We ran DFT (r2SCAN) on an O atom (bonded to 1 Ga and 2 Zn; 3.27 Å from the defect) at interstitial H (charge -1; as H on metal; nearest metals Ga at 1.5 Å, Ga at 2.8 Å, Zn at 3.0 Å, Ga at 3.1 Å and Zn at 3.7 Å) in low-density a-InGaZnO$_4$ (ρ = 5.24 g/cm³) (remark: such values missed their lab check; a learned potential made the glass; usually not the lowest form at this charge) and found that its ¹⁷O quadrupole coupling constant (C_Q) is 4.75 MHz and its asymmetry parameter η of the electric field gradient tensor is 0.42.